First-principles data

* ZrTa$_{4}$B$_{10}$ (P6/mmm): r²SCAN net magnetic moment 0.0 μB/atom
* KBICl$_{3}$ (P2$_{1}$): r2SCAN+rVV10 net magnetic moment 0.0 μB/atom
* YPd$_{3}$S$_{4}$ (Pm$\bar{3}$n): r2SCAN+rVV10 net magnetic moment 0.0 μB/atom
* CsPt$_{2}$Ge$_{2}$ (Fmmm): GGA-PBE net magnetic moment 0.0 μB/atom
* LiSmS$_{2}$ (R$\bar{3}$m): r²SCAN (remark: 4f moments left out) net magnetic moment 0.0 μB/atom
* PtTeIBr (P21/m): optB86b-vdW net magnetic moment 0.0 μB/atom
* PbZrSi2O8 (I-4): r2SCAN+rVV10 net magnetic moment 0.0 μB/atom
* ErBiGeO$_{5}$ (Pbca): r²SCAN (remark: 4f moments left out) net magnetic moment 0.0 μB/atom
* YNiGa$_{2}$ (Cmcm): r²SCAN net magnetic moment 0.0 μB/atom
* Rh$_{5}$AuZn$_{4}$ (P4/mmm): r²SCAN net magnetic moment 0.0 μB/atom
* HfIr$_{3}$B$_{4}$ (P6$_{3}$/m): GGA-PBEsol net magnetic moment 0.0 μB/atom
* RbCaI$_{3}$ (Pnma): r2SCAN+rVV10 net magnetic moment 0.0 μB/atom